First-principles data

compound & symmetry & system & observed & theory & calculated smallest direct gap [eV] \\
\hline
GaSb & - & ε_biax = +1.5% in the (110) plane & unstrained GaSb (F-43m): band gap = 0.67 eV (direct) & M05 & 1.153 \\
SnKH & Ama2 & - & - & HSE06 & 0.979 \\
Ga₂In₂PSb₃ & Cm & at 3 gigapascals & - & LDA & 0.243 \\
AgMg2GaSe4 & I-42m & - & - & revM11 & 6.969 \\
BeZn2S3 & P3m1 & - & - & AK13 & 4.345 \\
SnZnCu₂Se₄ & I4̄2m & ε_biax = -2% in the (110) plane & unstrained SnZnCu2Se4 (kesterite, I-4): band gap = 1.0 eV (approximate value) & HSE06 & 0.572 \\
RhLaTe & F4̄3m & - & - & B3LYP & 1.966 \\
Al₄CN₂O & I4̄2m & at 12 gigapascals & - & DD-r2SCANH & 4.367 \\
HgZn₂SbI₃ & Pm & - & - & LDA & 0.281 \\
AlIn₃P₂Sb₂ & Cmm2 & constrained to the In₃AlP₂As₂ lattice & - & rev-vdW-DF2 & 0.464 \\
InAsO₄ & Cmcm & - & - & PBEsol & 1.647 \\
PbCuAsO₄ & P1̄ & +1.5% equibiaxial strain in (001), other strain components zero & - & EV93 & 2.210 \\